Calculated properties

When monoclinic SnS (space group P21/m, #11) is calculated with r2SCAN+rVV10, the hole mass (harmonic mean over directions) is 0.163 m_e. As measured, SnS (orthorhombic, Pnma) has a hole mass of 0.95 m_e (density-of-states).
When delafossite AgAlO2 (space group R-3m) (+0.75% uniaxial strain along [11-20]) is calculated with WC, the mean electron mass is 0.48 m_e.
We ran PBEsol+DMFT on hexagonal Mn4GeC2As (space group P-6m2, #187) and found that its largest lasting moment of a d shell in the paramagnet is 1.525 μB, its largest instantaneous moment of a d shell is 2.386 μB and its mass enhancement of the quasiparticles is 3.673.
When TaAu (space group P4/mmm) is calculated with HSE12s, the bulk modulus is 210 GPa.
When Pb5SnSe6 (space group P-3m1) (+2% uniaxial strain along [0001]) is calculated with SG4, the volume is 27.9 Å³/atom.
We ran HISS on Zr3Sn3Ta2N2 (space group Fmmm) and found that its calculated band gap is 0.00 eV.
We ran r2SCAN meta-GGA on orthorhombic B5Al3PSb7 (space group Pmm2, #25) (-1.6% [100] uniaxial strain) and found that its volume is 21.0 Å³/atom.
We ran DFT (PBEsol) on HfCr4Zn3 (space group P4/mmm) (on the lattice of HfCr4Al3) and found that its bulk modulus is 116 GPa.
We ran r2SCAN+rVV10 on HfSnSe4 (space group P-3m1) (-1% biaxial strain in the (0001) plane) and found that its volume is 25.5 Å³/atom.
When rhombohedral Ag5PdAl9 (space group R3, #146) is calculated with HSE06 hybrid DFT, the calculated band gap is 0.00 eV.
We ran AM05 on hexagonal Cd2WNbN4 (space group P-6m2, #187) and found that its volume is 11.5 Å³/atom.
We ran PET-OMat-S (machine-learned potential) on Al5P4Sb (space group R3m) and found that its bulk modulus is 72 GPa.
We ran DFT (PBEsol) on monoclinic La4As2SbBi (space group P2/m, #10) (-2.4% [100] uniaxial strain) and found that its volume is 31.0 Å³/atom.
We ran BEEF-vdW on n-decane (C10H22) and found that its calculated smallest direct gap is 6.946 eV.
When FeAl (space group Pm-3m) (+1.6% biaxial strain in the (111) plane, other dimensions held) is calculated with r2SCAN+SOC (remark: doubtful: the run may have ended in a false, metastable or unconverged electronic or spin state), the net moment is 0.91 μB/atom.
When Cr6SnPb (space group Pm-3) (on the lattice of Mo6SnPb) is calculated with r2SCAN meta-GGA (remark: doubtful: a control may not isolate what it is meant to, or may not be quite as described), the density of states within about 0.2 eV of the Fermi level is 0.790 states/eV per atom.